Calculated properties

gas-phase DEA reaction HCOCl + e⁻ → ClCO + H⁻ by CCSD(T)//ωB97X-D3(BJ) (remark: not checked against measurements) → reaction threshold energy from thermochemistry at 0 K 3.14 eV
gas-phase insertion Si(CH3)3(N(CH3)2) + SiF2 → CH3N(CH3)Si(CH3)2SiF2CH3 by ωB97X-D3(BJ) → singlet TS entropy relative to isolated reactants (T = 298 K, p = 1 bar) -203.8 J/(mol K), ΔZPE‡ (singlet, relative to separated reactants) 8.2 kJ mol⁻¹
amorphous In-Ga-Zn-O (In:Ga:Zn = 5:1:3), O atom (neighbours Zn at 1.94 Å (which has 4 O), In at 2.16 Å (6 O), In at 2.17 Å (6 O), In at 2.23 Å (6 O)), defect-free, quenched sample 4, 1 eV broadening, energy scale calibrated to ZnO's measured peak by r2SCAN with a full core hole (remark: such values missed their lab check; a learned potential made the glass) → O K-edge onset energy (σ = 0.25 Mb) 532.18 eV, O K-edge XAS intensity-weighted average energy (IWAE, 528–548 eV) 538.03 eV, O K-edge XAS peak position (1st of 2 peaks) 534.0 eV, O K-edge absorption peak energy (2nd of 2 peaks) 538.8 eV
indium gallium zinc oxide (ZnInGaO4) in R3m, Ag substituting for Zn by r2SCAN with HSE06 band edges (remark: this method missed its lab check on levels) → zero-phonon line energy E_ZPL for capture of an electron by the defect with charge +1 1.70 eV, reorganisation energy λ for electron capture by a centre of charge +1 0.78 eV, average phonon energy for electron capture in charge state +1 63 meV, Huang–Rhys factor (lower bound) for electron capture in the +1 charge state 12.2, classical nonradiative multiphonon (NMP) barrier for electron capture in charge state +1 0.28 eV, full width at half maximum of the emission band at 300 K for electron capture at charge +1 0.57 eV
gaseous SnMe2(OH)2, name: dihydroxodimethyltin by ωB97M-V//ωB97X-D3(BJ) → energy of the optimised cation relative to the vertically ionised molecule -0.71 eV
amorphous In-Ga-Zn oxide (In:Ga:Zn = 2:2:1), Ga atom (bonded to 5 O at 1.87 to 1.97 Å), defect-free, quenched sample 6 by r2SCAN with semicore states (remark: such values missed their lab check; a learned potential made the glass) → NQCC C_Q for Ga-71 17.6 MHz
zinc blende SiGe, Sn substituting for Ge next to the H interstitial, an ordered alloy, charge -1 by r²SCAN (remark: such values missed their lab check; one k-point can split like atoms by about 0.3 eV; the frozen core may make Si's shifts 10 to 20% too large) → initial-state Si 2p BE shift vs. pristine bulk (one atom, 0.6 Å from defect center) -0.59 eV, initial-state Si 2p BE shift vs. the perfect crystal (avg. of 3 atoms, 3.9 Å from defect center) -0.31 eV, initial-state Si 2p BE shift vs. the perfect crystal (avg. of 3 atoms, 4.0 Å from defect center) -0.46 eV
(Sc, Sb) co-doped rutile TiO2 with 1 Sc and 1 Sb on Ti sites in 8 formula units, lowest arrangement found, stress-free, space group C2/m, the ideal rutile cell's axes a ≤ b, single domain at 0 K and fixed strain by r2SCAN+rVV10 with PBEsol's Born charges and ε∞ (remark: this method missed its lab check; undoped rutile TiO2 comes out much too soft) → average static dielectric constant 115, static dielectric tensor component ε_aa 78.6, static κ along the b axis 78.6, static permittivity ε_c 189
amorphous HfF4, reaction Hf(NMe2)* + F* + HNMe2(g) → Hf(NMe2)2* + HF(g) at a top Hf atom (originally bonded to 6 F), 1.39 nm² cell by HSE06-D3(BJ)//r2SCAN+rVV10 (remark: not checked against measurements; one site of one small amorphous model) → ΔE_uptake of the ligand 1.10 eV
Mo in Im-3m, free-standing 1.18 nm thick (111) film, 13 atomic layers by r²SCAN → relaxed interlayer spacing d_1,2 (layers numbered from the top) 0.734 Å, relaxed interlayer spacing d_2,3 (layers numbered from the top) 0.725 Å, relaxed interlayer spacing d_3,4 (layers numbered from the top) 1.003 Å
amorphous In-Ga-Zn-O (In:Ga:Zn = 4:2:3), Zn atom (bonded to 5 O at 1.98 to 2.32 Å), defect-free, quenched sample 4 by LAK on r2SCAN geometries (remark: such values missed their lab check; a learned potential made the glass) → ⁶⁷Zn NQCC (C_Q) -11.4 MHz
electron attachment to an isolated Rh(NH2)(OAc)2 molecule with dissociation into neutral Rh(NH2)(OAc) and the OAc⁻ anion by r2SCAN-D4//ωB97X-D3(BJ) (remark: not checked against measurements) → reaction threshold energy from thermochemistry at 0 K 0.39 eV
N dangling bond bonded to three Ga, close to the interface of Si3N4 on polar Al0.25Ga0.75N faces, 0.9 Å into the Al0.25Ga0.75N from interface 2, the N face, (000-1), of Al0.25Ga0.75N against Si3N4, total charge 0, reaction: N-H + H′2 → N-H′ + HH′ by RPBE (remark: one path at one site in one model; an end point may not be fully relaxed; more than one step, with one saddle converged; not checked against measurements) → saddle-point energy measured from the neutral passivated site and a gas-phase H2 molecule at infinite separation 2.04 eV
single gas-phase pair of neutral Sc and Pb atoms, lowest electronic state found, spin-unrestricted by scalar-relativistic r2SCAN → expectation value of the total spin-squared operator S² at r = 2.2 Å 0.88, expectation value of the total spin-squared operator S² at r = 2.4 Å 1.16, expectation value of the total spin-squared operator S² at r = 2.6 Å 1.91
TaCp adsorbed on Al-terminated Al3Ta(110) by optB88-vdW//rev-vdW-DF2 (remark: the same calculation in rev-vdW-DF2 missed its lab check) → energy of formation from Ta(s), CH4(g) and H2(g) 4.97 eV
gas-phase dissociative ionization e⁻ + GaCl2(OSiMe3) → GaCl2 + OSiMe3⁺ (rearranged) + 2 e⁻ by PBE0-D3(BJ)//ωB97X-D3(BJ) (remark: not checked against measurements) → reaction threshold energy from thermochemistry at 0 K 10.29 eV
surface decomposition of Al(CH3)I* to Al(CH3)* + I* on the Al termination of θ-CuAl2(001) by rev-vdW-DF2 (remark: this method missed its lab check) → activation energy from the adsorbed reactant 0.30 eV
reaction hfac* → CHC(CF3)O* + CF3CO* on Ir(111), hfac: hexafluoroacetylacetonate by RPBE//rev-vdW-DF2 (remark: not checked against measurements) → ΔE_r (each adsorbed species calculated separately) -1.02 eV
bare W(110) surface relative to amorphous SiO2 with 4.1 OH nm⁻², initial uptake of (cyclopentadienyl)trimethoxohafnium after the inhibitor aniline (100 Pa; a layer with a one-molecule gap in each cell wherever it stays), precursor at 10 Pa by transition-state theory on optB88-vdW//r2SCAN+rVV10 (no better than guessing on published processes) (remark: r2SCAN+rVV10 missed its lab check on sticking probabilities; first steps on ideal surfaces, not a film's selectivity; one patch of a glass that a learned potential made; the slab has a lower form; this approach missed its lab check on selectivity; uptake on W(110) may be too high) → log10 of the ratio of the uptake rate on W(110) to that on SiO2 at 150 °C 0.0, log10 of the ratio of the uptake rate on W(110) to that on SiO2 at 250 °C 0.0, log10 of the ratio of the uptake rate on W(110) to that on SiO2 at 350 °C 0.1
m-hafnium oxide, Al substituting for Hf next to the H interstitial, charge 0, C1 symmetry by PBEsol at r2SCAN's lattice → hydrogen–oxygen bond distance in the defect center 0.990 Å, H···O distance from the defect H atom to the nearest acceptor it points toward 1.963 Å, mean Al–O distance (defect Al to 3 O neighbours) 1.908 Å
silver (Ag) in Fm-3m, free-standing 0.41 nm thick (100) film, 2 atomic layers, 300 K, current along [011] by PBEsol on rescaled r2SCAN geometries (remark: not checked against measurements) → Sharvin conductance per unit width 5.42 G₀/nm, ballistic conductance per unit area 1.04 ×10¹⁵ S/m², area-normalized ballistic conductance relative to bulk 1.12, ratio of electrical conductivity to that of the bulk for a common constant relaxation time 1.10
In6/Ta(110), unreacted with the surface by GGA-PBEsol (remark: the same calculation in r2SCAN+rVV10 missed its lab check; a larger cell may hold a lower, longer shape) → energy of the heaped or upright form less the flat-lying form 0.87 eV
gas-phase reaction SiH3(OMe) → SiH2 + MeOH by transition-state theory on ωB97M-V//PBE0-D3(BJ) (remark: not checked against measurements) → log10[k∞(200 °C)/s⁻¹] -21.6, log10[k∞(300 °C)/s⁻¹] -15.5, log10[k∞(400 °C)/s⁻¹] -11.1
V_O in a-In-Zn-O (In:Zn = 1:3), 153-atom sample no. 3 by HSE06 (relaxed in HSE06) + transition-state theory with r2SCAN prefactors (remark: a learned potential made the glass; not checked against measurements; the highest saddle's energy is only estimated) → E_a of defect diffusion in charge state +2, 100–400 °C 1.66 eV, base-10 logarithm of the diffusivity prefactor D_0 in cm²/s in the +2 charge state, 100–400 °C -1.2